LDA gives monoclinic Pb₂MgSnSe₄ (space group P2/m) (+2.25% strain along [010], no Poisson relaxation) a theoretical band gap of 0.00 eV.